Computed values

crystal, system, method, remark, a_iso(¹¹B) [MHz], axial part b of the boron-11 hyperfine tensor (where A∥ = a + 2b) [MHz], ¹¹B quadrupolar coupling constant CQ [MHz], site spin magnetisation (Voronoi-cell integration) [electrons]
cubic BN, "Mg incorporated on the B sublattice, charge +1, spin 1, about C3v symmetry, nucleus: B with 4 N at 1.53 to 1.57 Å, 1.53 Å from the atom with the most spin, mean of 6 alike", DD-PBE0 on HSE06 geometries, probably depends on the cell's size, -6.83, 0.73, -0.30, -0.001